DFT results

Calculations on Ag₂MgSe₄Si (I4̄) with HSEsol yield a calculated direct band gap of 2.21 eV, a ρ_calc of 4.96 g cm⁻³ and an energy above the convex hull of competing phases of 12 meV per atom.
Calculations on AuCrCuO₅ (Pbcm) with r2SCAN+U yield an atomic volume of 14.4 Å³ per atom.
Calculations on CoMn₃Pd₂ (P4/mmm) (transition: Curie) with r2SCAN linear response yield a mean-field Curie temperature from linear-response theory of 1217 K and a θ_CW (linear response) of 507 K.
As measured, BF3H3N (Pbca) has a formation enthalpy of -1353.9 kJ/mol (single crystal, 298 K). Calculations on BF₃H₃N (Cm) with r2SCAN+rVV10 yield a ΔH_f of -1.88 eV/atom.
Calculations on Li5MgSbTe2 (P-3m1) with HSE06 yield a calculated direct band gap of 2.75 eV and a bandgap calculated with spin–orbit coupling (SOC) of 1.79 eV.
With HSE06, we obtain for Al₂O₄V (P4₁22) a ΔH_f of -2.96 eV/atom.
Calculations on La₇Mo₇O₃₀ (R3̄) with r2SCAN+U yield a ρ_calc of 6.09 g cm⁻³ and an energy above the convex hull of competing phases of 1 meV per atom.
Calculations on NbSe (niobium monoselenide) (P2₁/m) with r2SCAN+rVV10 yield a ρ_calc of 6.71 g cm⁻³, an energy above the convex hull of competing phases of 30 meV per atom, a cohesive energy (E_coh) of 5.62 eV/atom and an electronic density of states at the Fermi level N(E_F) of 0.46 per eV per atom.
With r²SCAN, we obtain for In2B3 (C2/m) a ρ_calc of 5.53 g cm⁻³.
Experiment gives MgSiO3 (enstatite (α1), Pbca) a formation enthalpy of -1550 kJ/mol (298 K). Calculations on high-temperature clinoenstatite (MgSiO3) (C2/c) with r²SCAN yield a ΔH_f of -3.06 eV/atom.
Calculations on Al₂MgSe₃Te (R3m) with r2SCAN+rVV10 yield a ρ_calc of 4.08 g cm⁻³, an energy above the convex hull of competing phases of 18 meV per atom and a cohesive energy (E_coh) of 3.86 eV/atom.
With r²SCAN, we obtain for the (130) surface of AgNiO3 (Cmmm) a γ_surf of 1.40 J/m².
Calculations on RbBC8 (P-62m) with r2SCAN+rVV10 yield a shear modulus G of 63 GPa and an elastic modulus of 154 GPa.
With r2SCAN+U, we obtain for the (011) surface of Mg4NiMn3O8 (C222) a γ_surf of 0.94 J/m².
Calculations on RhSiSe3Cl (P21/m) with r2SCAN+rVV10 yield an atomic volume of 23.6 Å³ per atom.
With r2SCAN+U, we obtain for FeGaO₆Sc₂ (Ibca) a calculated direct band gap of 2.63 eV.
Calculations on a (211) slab of BaCr₄O₆ (P4/mmm) with r²SCAN yield a γ_surf of 1.19 J/m².
With r²SCAN, we obtain for a (210) slab of AlLaO₆SrTi (F4̄3m) a γ_surf of 1.71 J/m².
Calculations on Au₂O₃Sn₂ (Pmn2₁) with r2SCAN+rVV10 yield a ΔH_f of -1.23 eV/atom.
Calculations on MgTi3O4 (Pnma) with r2SCAN+U yield a calculated bandgap energy of 0.71 eV.
Calculations on MgSeSn (P3m1) with r2SCAN+rVV10 yield a ΔH_f of -0.92 eV/atom.
Calculations on AlCo₂Ta (Fm3̄m) (u: 8.2, j: 0.1, double counting: fixed, bands: pbesol, kelvin: 600) with PBEsol+DMFT at 600 K with U = 8.2 eV, J = 0.1 eV and a fixed double counting yield a minimum of the magnetic-ion character at the VBM and at the CBM (DMFT, 0 if gapless or if the gap is set by a wide band) of 0.00 %.
With r²SCAN, we obtain for Fe₁₆Hf₃SbTi₄ (P4̄3m) a bulk modulus B of 151 GPa.
With r²SCAN, we obtain for AuSeTl (Cmcm) a ρ_calc of 8.97 g cm⁻³, an energy above the convex hull of competing phases of 30 meV per atom and a cohesive energy (E_coh) of 2.97 eV/atom.
Calculations on FeSi3 (P2/m) with r²SCAN yield a ΔH_f of -0.13 eV/atom.
With r2SCAN+rVV10, we obtain for cubic germanium monoselenide a magnetic moment of 0.00 Bohr magnetons per atom.
With r²SCAN, we obtain for As₂Fe₄Hf (P4₂/mnm) a magnetic moment of 1.38 Bohr magnetons per atom.
With r²SCAN, we obtain for VAsO5 (P1) a ΔH_f of -1.54 eV/atom.
With a learned potential, on a structure that the potential relaxed and DFT didn't, we obtain for Ta2IrSi (P42/n) a MLIP-relaxed volume (no DFT relaxation) of 15.61 Å³ per atom, an energy of formation ΔE_f from a machine-learned interatomic potential at the geometry optimized with that potential rather than DFT of -0.624 eV/atom and a ΔE_MLIP vs. competing phases (MLIP-relaxed, not DFT-relaxed) of 90 meV per atom.
Calculations on BiCuFO₂ (P4mm) with r²SCAN yield a calculated bandgap energy of 0.64 eV.
Calculations on La3Ti2N6 (I4/mmm) with r²SCAN yield a shear modulus G of 78 GPa and an elastic modulus of 201 GPa.
With r²SCAN, we obtain for Fe₂GaGeIr₂Ti₂ (P4̄m2) a shear modulus G of 72 GPa and an elastic modulus of 192 GPa.